First-principles data

Crystal & Case & Method & Remark & Smallest-magnitude principal value of the ²⁷Al hyperfine tensor [MHz] & Intermediate-magnitude principal component of A(²⁷Al) [MHz] & Largest-magnitude principal component of A(²⁷Al) [MHz] \\
\hline
AlN (aluminum nitride) & zirconium substitutional on aluminum paired with a magnesium substitutional on aluminum ($\mathrm{Zr_{Al}}$–$\mathrm{Mg_{Al}}$), charge -1, spin 1/2, about Cs symmetry, nucleus: Al with 4 N at 1.87 to 1.88 Å, 2.96 Å from the atom with the most spin, mean of 2 alike & HSE06 & the isotropic part lacks core polarization & 15.0 & 15.9 & 16.9 \\